Simulation summary

Compound  Space group  System  Method  Remark  Static dielectric constant  experiment
rock-salt RbF  Fm-3m  -  PBEsol  -  6.8  static permittivity 6.48 (NaCl type)
LiCdAlTe$_{3}$  No. 8  -  PBEsol  -  9.6  -
NaBa2O6Br  Fm-3m  -  PBEsol  doubtful  12.5  -
Cd$_{3}$PCl$_{3}$  No. 6  -  PBEsol  doubtful  8.3  -
ZnMg$_{2}$S$_{2}$Se  No. 5  -  PBEsol  -  16.2  -
Na$_{2}$HgSnSe$_{4}$  No. 121  -  PBEsol  -  18.9  -
LiTaPtZn  No. 216  -  PBEsol  doubtful  30.0  -
ZnPb$_{2}$S$_{2}$Se  No. 5  -  PBEsol  doubtful  33.3  -
ordered MgSe$_{0.5}$Te$_{0.5}$  No. 115  -  PBEsol  -  7.7  -
CaBeAsH  No. 156  -  PBEsol  -  15.1  -
CsCdN$_{3}$O$_{6}$  No. 146  -  PBEsol  -  6.8  -
CsNa$_{2}$PO$_{4}$  No. 121  -  PBEsol  -  6.8  -
α-yttrium disilicate  -  -0.5% uniaxial strain parallel to [001]  r2SCAN  -  12.8  -
KAlO2  Pbca  -0.8% biaxial strain in the (001) plane  PBEsol  -  8.0  -
Cu$_{3}$NbSeTe$_{3}$  No. 160  -  PBEsol  -  10.3  -
NaAlS$_{2}$  No. 160  -  PBEsol  -  10.3  -
SiO$_{2}$ (silica)  No. 180  -  PBEsol  -  4.6  SiO2 (phase not stated): static permittivity 3.9
LiLuPtGe  No. 216  -  PBEsol  doubtful  28.9  -
Ba2Ag2ZnO2S2  I4/mmm  -  r2SCAN+D3(BJ)  -  19.3  -
Sr$_{2}$GaNbO$_{6}$  No. 87  -  PBEsol  -  30.4  -
Na4HgP2  R-3m  +0.75% uniaxial strain along [0001]  PBEsol  doubtful  9.9  -
LiNCO  No. 160  -  r2SCAN  -  7.8  -
AsO$_{2}$ (arsenic dioxide)  No. 15  -  PBEsol  -  28.7  -
ordered Zr$_{0.5}$Ti$_{0.5}$O$_{2}$  No. 109  at 6 GPa  PBEsol  -  98.9  Zr0.5Ti0.5O2 (phase not stated) at ambient pressure: static permittivity 39 (ceramic, cation-ordered, at 8.6 GHz)
MgS  F-43m  -  r2SCAN  -  6.2  MgS (rock salt, Fm-3m): static permittivity 11
Li$_{4}$UO$_{5}$  No. 87  under biaxial strain of +1.5% in the (001) plane  N12  -  17.0  -
BeCu$_{2}$I$_{4}$  No. 121  -  PBEsol  -  6.6  -
cubic scandium fluoride  -  -  PBEsol  -  8.1  -
CaZn$_{2}$O$_{3}$  No. 156  at 6 GPa  PBEsol  doubtful  9.0  -
YTa$_{7}$O$_{19}$ (yttrium heptatantalate)  No. 188  under biaxial strain of +1.5% in the (0001) plane  r2SCAN  -  45.7  -
LaCuOTe (lanthanum copper oxytelluride)  No. 129  -  r2SCAN  -  19.3  -
ordered Cs$_{1.5}$Rb$_{0.5}$S  No. 115  -  PBEsol  -  7.1  -